When monoclinic GaPSe4 (P2_1/c) is calculated with HSE, the computed Eg is 2.18 eV.
Experimentally, ZnTa2O6 (Pbcn) has a band gap of 4.36 eV. We ran HSE on ZnTa2O6 (Pbcn) and found that its computed Eg is 4.69 eV.
When tetragonal Ir-In-Al compound Ir3InAl2 (P4/mmm) is calculated with r²SCAN, the computed Eg is 0.00 eV.
When Sr2Ir4SnAs3 (P-4m2) is calculated with r²SCAN, the computed Eg is 0.00 eV.
We ran r²SCAN on cubic Ti-Ru-Al compound TiRuAl2 (F-43m) and found that its computed Eg is 0.62 eV.
When triclinic C16H13ClINO (P-1) is calculated with HSE, the computed Eg is 3.67 eV.
We ran r²SCAN on tetragonal Sr-Pd-Ga-Sn compound Sr2PdGa3Sn4 (P-4m2) and found that its computed Eg is 0.00 eV.
We ran r²SCAN on Ni4Se3S (Pmn21) and found that its computed Eg is 0.00 eV.